Calculated properties

We ran DFT-PBEsol on trigonal Al$_{6}$Ni$_{3}$Pt(11-20) in P3m1 (6.1 Å film) and found that its electron work function is 4.75 eV.